First-principles data

According to PBEsol, hexagonal intermetallic ScTiNi<sub>4</sub>Al<sub>2</sub> (space group P-6m2, no. 187) has an energy of formation of -0.58 eV/atom. At the PBEsol level, rhombohedral BiNi<sub>2</sub>GaO<sub>6</sub> (bismuth nickel gallium oxide) (space group R3, no. 146) shows a density of states within about 0.2 eV of the Fermi level of 0.324 states/eV per atom, a spin polarisation near the Fermi level of -35.97 %, a shear modulus (Hill average) of 61.54 GPa, a Young's modulus (Hill average) of 164.2 GPa, an elastic constant C11 of 292.7 GPa and an elastic constant C12 of 156.5 GPa. At the BEEF-vdW level, monoclinic Mg<sub>8</sub>Pt<sub>4</sub>Pd<sub>2</sub>ZnCu (space group P2/m, no. 10) shows an energy of formation of -0.67 eV/atom. At the MACE-MPA-0 (machine-learned potential) level, orthorhombic W<sub>3</sub>NbSi<sub>8</sub> (tungsten niobium silicide) (space group Cmmm, no. 65) shows a volume of 13.7 Å³/atom. According to LAK, cubic Na<sub>2</sub>TaBr<sub>6</sub> (sodium tantalum bromide) (space group Fm-3m, no. 225) (remark: doubtful: it includes the strain energy of another functional's geometry) has an energy of formation of -1.37 eV/atom. According to PBEsol, monoclinic K<sub>2</sub>Fe<sub>2</sub>AlGaH<sub>12</sub> (space group C2, no. 5) (+1.5% isotropic strain within the (001) plane) has a mean electron mass of 1.32 m_e. According to r²SCAN+D3(BJ), triclinic C<sub>5</sub>H<sub>10</sub>N<sub>10</sub>O<sub>2</sub> (space group P-1, no. 2) (at a pressure of 2 GPa) (remark: doubtful) has a hole mass (harmonic mean over directions) of 6.523 m_e. According to PET-OMat-S (machine-learned potential), rhombohedral NaFeSb<sub>2</sub>O<sub>6</sub> (space group R3, no. 146) (remark: not the ground state) has a lowest optical phonon at the zone centre (negative if imaginary) of 129.7 cm⁻¹.